First-principles data

When the aqueous cleavage of the B-O bond of [BF3-OSiH3]⁻ (a cluster model of borosilicate glass) by water (helped by H3PO4) (extra explicit H2O: 3, etchant: 1 mol/L, pathway: direct, no adduct) is calculated with ωB97M-V/SMD//B3LYP-D4 (remark: this method missed its lab check; the change with temperature is unreliable), the Gibbs energy barrier at 80 °C (largest rise from the reactants or any minimum reached first) is 130.0 kJ/mol, the log10 of the Eyring rate per bond in s⁻¹ (80 °C, 1 mol/L of etchant) is -6.4, the Gibbs energy barrier at 160 °C (largest rise from the reactants or any minimum reached first) is 142.6 kJ/mol and the log10 of the Eyring rate per bond in s⁻¹ (160 °C, 1 mol/L of etchant) is -4.2.
When NH3-promoted hydrolytic Ge-H bond rupture in the GeH2(SiH3)-H cluster of SiGe in water (extra explicit H2O: 3, etchant: 1 mol/L, pathway: direct, no adduct) is calculated with ωB97M-V/SMD//B3LYP-D4 (remark: this method missed its lab check; the change with temperature is unreliable; ωB97M-V's barriers for Ge and SiGe are far above those from measured etch rates), the Gibbs energy barrier at 80 °C (largest rise from the reactants or any minimum reached first) is 155.5 kJ/mol and the log10 of the Eyring rate per bond in s⁻¹ (80 °C, 1 mol/L of etchant) is -10.1.
We ran ωB97M-V/SMD//B3LYP-D4 on the rupture of the Si–N bond of Si(NHSiH3)(NH2)2-NH2 (a molecular model of silicon nitride) by the OH⁻ anion together with the N(CH3)4⁺ cation in water (3 additional explicit water molecules, 1 M preassociated etchant, associative pathway) (remark: this method missed its lab check; the change with temperature is unreliable; ωB97M-V's Si-N barriers are far below those from measured etch rates) and found that its Gibbs energy barrier at 80 °C (largest rise from the reactants or any minimum reached first) is 79.0 kJ/mol and its log10 of the Eyring rate per bond in s⁻¹ (80 °C, 1 mol/L of preassociated etchant) is 1.2.
When the aqueous cleavage of the Si-H bond of SiH(SiH3)F-H (a cluster model of silicon) by F⁻ (3 further explicit waters, etchant at 1 mol/L, associative path) is calculated with ωB97M-V/SMD//B3LYP-D4 (remark: this method missed its lab check; the change with temperature is unreliable), the Gibbs energy barrier at 80 °C (largest rise from the reactants or any minimum reached first) is 100.9 kJ/mol and the log10 of the Eyring rate per bond in s⁻¹ (80 °C, 1 mol/L of etchant) is -2.1.
We ran ωB97M-V/SMD//B3LYP-D4 on Si–Si bond cleavage in the silicon cluster model SiF3-SiF3 by HF in water (associative pathway, 3 additional explicit waters, etchant concentration 1 mol/L) (remark: this method missed its lab check; the change with temperature is unreliable; rough, as its top isn't a saddle) and found that its Gibbs energy barrier at 80 °C (largest rise from the reactants or any minimum reached first) is 59.6 kJ/mol and its log10 of the Eyring rate per bond in s⁻¹ (80 °C, 1 mol/L of etchant) is 4.1.
When the oxalic-acid wet-etch step that breaks the Zn-O bond of Zn(OH)(H2O)2-OZn(OH)(H2O)2 in water (cluster model of an IGZO- or ITO-type oxide of In, Ga, Zn or Sn) (3 extra explicit H2O, [etchant] = 1 M, incoming ligand coordinates to the metal first) is calculated with ωB97M-V/SMD//B3LYP-D4 (remark: this method missed its lab check; the change with temperature is unreliable; the metal has fewer neighbors than in many solids, so may react far more easily than its film; the metal may hold too few waters; ωB97M-V's barriers on metals are below measured ones; forms with a further bridge, which can be much lower, were left out), the Gibbs energy barrier at 80 °C (largest rise from the reactants or any minimum reached first) is 39.6 kJ/mol and the log10 of the Eyring rate per bond in s⁻¹ (80 °C, 1 mol/L of etchant) is 7.0.
We ran ωB97M-V/SMD//B3LYP-D4 on the aqueous cleavage of the Si-O bond of Si(CH2CH2CF3)(OH)2-OSiH3 (a cluster model of a low-k film or a silane's monolayer) by H3PO4 (associative pathway, 3 additional explicit waters, etchant concentration 1 mol/L) (remark: this method missed its lab check; the change with temperature is unreliable; a lower path may exist) and found that its Gibbs energy barrier at 80 °C (largest rise from the reactants or any minimum reached first) is 90.4 kJ/mol, its log10 of the Eyring rate per bond in s⁻¹ (80 °C, 1 mol/L of etchant) is -0.5, its Gibbs energy barrier at 160 °C (largest rise from the reactants or any minimum reached first) is 108.4 kJ/mol and its log10 of the Eyring rate per bond in s⁻¹ (160 °C, 1 mol/L of etchant) is -0.1.
We ran ωB97M-V/SMD//B3LYP-D4 on H3O⁺-promoted hydrolysis in water of the Al-O bond in Al(OH)2(H2O)-OSi(OH)3, a cluster model of aluminum silicate (3 extra explicit H2O, [etchant] = 1 M, hydrolysis pathway) (remark: this method missed its lab check; the change with temperature is unreliable; the metal has fewer neighbors than in many solids, so may react far more easily than its film; the metal may hold too few waters; ωB97M-V's barriers on metals are below measured ones; forms with a further bridge, which can be much lower, were left out) and found that its Gibbs energy barrier at 80 °C (largest rise from the reactants or any minimum reached first) is 47.9 kJ/mol and its log10 of the Eyring rate per bond in s⁻¹ (80 °C, 1 mol/L of etchant) is 5.8.
We ran ωB97M-V/SMD//B3LYP-D4 on Si–N bond cleavage in the silicon nitride cluster model Si(OH)2F-NHSiH3 by two HF molecules in aqueous solution (3 additional explicit water molecules, 1 M preassociated etchant, associative pathway) (remark: this method missed its lab check; the change with temperature is unreliable; ωB97M-V's Si-N barriers are far below those from measured etch rates) and found that its Gibbs energy barrier at 80 °C (largest rise from the reactants or any minimum reached first) is 50.3 kJ/mol and its log10 of the Eyring rate per bond in s⁻¹ (80 °C, 1 mol/L of preassociated etchant) is 5.4.
We ran ωB97M-V/SMD//B3LYP-D4 on the cleavage of the Si–Ge bond by aqueous HF2⁻ in the Si(SiH3)2(OH)-GeH3 cluster model of SiGe (associative pathway, 3 additional explicit waters, etchant concentration 1 mol/L) (remark: this method missed its lab check; the change with temperature is unreliable; ωB97M-V's barriers for Ge and SiGe are far above those from measured etch rates) and found that its Gibbs energy barrier at 80 °C (largest rise from the reactants or any minimum reached first) is 60.2 kJ/mol and its log10 of the Eyring rate per bond in s⁻¹ (80 °C, 1 mol/L of etchant) is 4.0.
When H3O⁺-assisted Si–C bond cleavage by HF in the low-k organosilicate cluster model Si(OH)2F-CH3 in aqueous solution (3 additional explicit water molecules, 1 M preassociated etchant, associative pathway) is calculated with ωB97M-V/SMD//B3LYP-D4 (remark: this method missed its lab check; the change with temperature is unreliable), the Gibbs energy barrier at 80 °C (largest rise from the reactants or any minimum reached first) is 161.1 kJ/mol and the log10 of the Eyring rate per bond in s⁻¹ (80 °C, 1 mol/L of preassociated etchant) is -11.0.
We ran ωB97M-V/SMD//B3LYP-D4 on the Si–O scission in SiF3–OAl(OH)3⁻ by HF in aqueous solution (cluster model for Al-bearing silicate) (associative pathway, 3 additional explicit waters, etchant concentration 1 mol/L) (remark: this method missed its lab check; the change with temperature is unreliable; the metal has fewer neighbors than in many solids, so may react far more easily than its film; the metal may hold too few waters; forms with a further bridge, which can be much lower, were left out) and found that its Gibbs energy barrier at 80 °C (largest rise from the reactants or any minimum reached first) is 31.9 kJ/mol and its log10 of the Eyring rate per bond in s⁻¹ (80 °C, 1 mol/L of etchant) is 8.1.
We ran ωB97M-V/SMD//B3LYP-D4 on Si–N bond cleavage by aqueous H2PO4⁻ in the silicon nitride cluster model Si(NH2)(OH)2-N(SiH3)2 (associative pathway, 3 additional explicit waters, etchant concentration 1 mol/L) (remark: this method missed its lab check; the change with temperature is unreliable; probably overstates the barrier, as another protonated group would leave first; ωB97M-V's Si-N barriers are far below those from measured etch rates) and found that its Gibbs energy barrier at 80 °C (largest rise from the reactants or any minimum reached first) is 40.4 kJ/mol, its log10 of the Eyring rate per bond in s⁻¹ (80 °C, 1 mol/L of etchant) is 6.9, its Gibbs energy barrier at 160 °C (largest rise from the reactants or any minimum reached first) is 55.1 kJ/mol and its log10 of the Eyring rate per bond in s⁻¹ (160 °C, 1 mol/L of etchant) is 6.3.
When the wet-etch reaction in which aqueous HF2⁻ breaks the Si-Si bond of silicon modeled as a Si(SiH3)(OH)2-SiH3 cluster (1 explicit waters beyond the reactants, c(etchant) = 1 mol/L, associative) is calculated with ωB97M-V/SMD//B3LYP-D4 (remark: this method missed its lab check; the change with temperature is unreliable; with so few waters the barrier may be far off), the Gibbs energy barrier at 80 °C (largest rise from the reactants or any minimum reached first) is 61.3 kJ/mol and the log10 of the Eyring rate per bond in s⁻¹ (80 °C, 1 mol/L of etchant) is 3.8.
We ran ωB97M-V/SMD//B3LYP-D4 on the aqueous etch step in which the Si-O bond of the Al-silicate cluster SiF3-OAl(OH)2(H2O) is acid-hydrolyzed with H3O⁺ (associative pathway, 3 additional explicit waters, etchant concentration 1 mol/L) (remark: this method missed its lab check; the change with temperature is unreliable; the metal has fewer neighbors than in many solids, so may react far more easily than its film; the metal may hold too few waters; forms with a further bridge, which can be much lower, were left out) and found that its Gibbs energy barrier at 80 °C (largest rise from the reactants or any minimum reached first) is 42.9 kJ/mol, its log10 of the Eyring rate per bond in s⁻¹ (80 °C, 1 mol/L of etchant) is 6.5, its Gibbs energy barrier at 160 °C (largest rise from the reactants or any minimum reached first) is 44.6 kJ/mol and its log10 of the Eyring rate per bond in s⁻¹ (160 °C, 1 mol/L of etchant) is 7.6.
When the aqueous cleavage of the Si-O bond of Si(OSiH3)3-OH (a cluster model of SiO2) by water (helped by acetic acid) (3 further explicit waters, etchant at 1 mol/L, associative path) is calculated with ωB97M-V/SMD//B3LYP-D4 (remark: this method missed its lab check; the change with temperature is unreliable), the Gibbs energy barrier at 80 °C (largest rise from the reactants or any minimum reached first) is 84.7 kJ/mol and the log10 of the Eyring rate per bond in s⁻¹ (80 °C, 1 mol/L of etchant) is 0.3.
When the reaction in which HOCl oxidizes the Si-Si bond of the silicon model cluster Si(SiH3)(OH)2-SiH3 in water (extra explicit H2O: 3, etchant: 1 mol/L, mechanism: one-step oxidation) is calculated with ωB97M-V/SMD//B3LYP-D4 (remark: this method missed its lab check; the change with temperature is unreliable; only the oxidant's O transfer was searched, and its Cl transfer may be much faster), the Gibbs energy barrier at 80 °C (largest rise from the reactants or any minimum reached first) is 85.3 kJ/mol and the log10 of the Eyring rate per bond in s⁻¹ (80 °C, 1 mol/L of etchant) is 0.2.
We ran ωB97M-V/SMD//B3LYP-D4 on Si–Si bond oxidation by H2O2 in the presence of NH3 in water (SiH2(OH)-SiH3 cluster model of Si) (3 extra waters included explicitly, relative to the preassociated etchant at 1 M, multistep oxidation path) (remark: this method missed its lab check; the change with temperature is unreliable) and found that its Gibbs energy barrier at 80 °C (largest rise from the reactants or any minimum reached first) is 61.8 kJ/mol and its log10 of the Eyring rate per bond in s⁻¹ (80 °C, 1 mol/L of preassociated etchant) is 3.7.
When the aqueous oxidation of the Si-Si bond of SiH(OH)2-SiH3 (a cluster model of silicon) by H2O2 with F⁻ (3 further explicit waters, etchant at 1 mol/L, its parts already together, multistep oxidation) is calculated with ωB97M-V/SMD//B3LYP-D4 (remark: this method missed its lab check; the change with temperature is unreliable), the Gibbs energy barrier at 80 °C (largest rise from the reactants or any minimum reached first) is 73.5 kJ/mol and the log10 of the Eyring rate per bond in s⁻¹ (80 °C, 1 mol/L of preassociated etchant) is 2.0.
When the aqueous cleavage of the Si-As bond of SiF3-AsH2 (a cluster model of arsenic-doped silicon) by HF (associative pathway, 3 additional explicit waters, etchant concentration 1 mol/L) is calculated with ωB97M-V/SMD//B3LYP-D4 (remark: this method missed its lab check; the change with temperature is unreliable), the Gibbs energy barrier at 80 °C (largest rise from the reactants or any minimum reached first) is 54.3 kJ/mol and the log10 of the Eyring rate per bond in s⁻¹ (80 °C, 1 mol/L of etchant) is 4.8.
When hydrolytic Si–N scission mediated by aqueous HF in a Si(NHSiH3)2F-NHSiH3 cluster representing silicon nitride (associative pathway, 3 additional explicit waters, etchant concentration 1 mol/L) is calculated with ωB97M-V/SMD//B3LYP-D4 (remark: this method missed its lab check; the change with temperature is unreliable; another of the molecules may react from a side branch more easily; ωB97M-V's Si-N barriers are far below those from measured etch rates), the Gibbs energy barrier at 80 °C (largest rise from the reactants or any minimum reached first) is 70.5 kJ/mol.
We ran ωB97M-V/SMD//B3LYP-D4 on the Ge-Ge bond oxidation of Ge(OH)3-GeH3 (germanium cluster model) by H2O2 with HF in aqueous solution (3 extra waters included explicitly, relative to the preassociated etchant at 1 M, multistep oxidation path) (remark: this method missed its lab check; the change with temperature is unreliable; B3LYP-D4 and ωB97M-V disagree, so the saddle may be misplaced; ωB97M-V's barriers for Ge and SiGe are far above those from measured etch rates) and found that its Gibbs energy barrier at 80 °C (largest rise from the reactants or any minimum reached first) is 135.8 kJ/mol and its log10 of the Eyring rate per bond in s⁻¹ (80 °C, 1 mol/L of preassociated etchant) is -7.2.
When the aqueous cleavage of the Ge-O bond of Ge(GeH3)3-OH (a cluster model of germanium) by acid hydrolysis with H3O⁺ (associative pathway, 3 additional explicit waters, etchant concentration 1 mol/L) is calculated with ωB97M-V/SMD//B3LYP-D4 (remark: this method missed its lab check; the change with temperature is unreliable; the vibrations don't confirm a saddle), the Gibbs energy barrier at 80 °C (largest rise from the reactants or any minimum reached first) is 42.8 kJ/mol, the log10 of the Eyring rate per bond in s⁻¹ (80 °C, 1 mol/L of etchant) is 6.5, the Gibbs energy barrier at 160 °C (largest rise from the reactants or any minimum reached first) is 58.4 kJ/mol and the log10 of the Eyring rate per bond in s⁻¹ (160 °C, 1 mol/L of etchant) is 5.9.
When the aqueous cleavage of the Ga-N bond of GaCl2(H2O)-NHGa(OH)2(H2O) (a cluster model of GaN) by H2O2 (keeping its O-O bond) (3 extra explicit H2O, [etchant] = 1 M, incoming ligand coordinates to the metal first) is calculated with ωB97M-V/SMD//B3LYP-D4 (remark: this method missed its lab check; the change with temperature is unreliable; the metal has fewer neighbors than in many solids, so may react far more easily than its film; the metal may hold too few waters; ωB97M-V's barriers on metals are below measured ones; forms with a further bridge, which can be much lower, were left out), the Gibbs energy barrier at 80 °C (largest rise from the reactants or any minimum reached first) is 82.3 kJ/mol and the log10 of the Eyring rate per bond in s⁻¹ (80 °C, 1 mol/L of etchant) is 0.7.